1. the gas-phase oxidative addition Ru(CH2CHCHCH2)(CO)2 + HBr → RuH(CH2CHCHCH2)Br(CO)2: ωB97X-D3(BJ) Hirshfeld charge on the Ru in the first reactant 0.31 e, Br-H distance (reacting bond in the second reactant) 1.42 Å, Br-H Mayer bond order (reacting bond in the second reactant) 0.99, Hirshfeld charge on the Br in the second reactant -0.10 e
2. oxidative addition (OA) reaction between gaseous Ru(dmbd)(CO)2 and PH3 that produces gaseous RuH(dmbd)(PH2)(CO)2, dmbd: 2,3-dimethylbutadiene: ωB97X-D3(BJ) Hirshfeld charge on the Ru in the first reactant 0.30 e, P-H distance (reacting bond in the second reactant) 1.42 Å, P-H Mayer bond order (reacting bond in the second reactant) 0.98, Hirshfeld charge on the P in the second reactant 0.02 e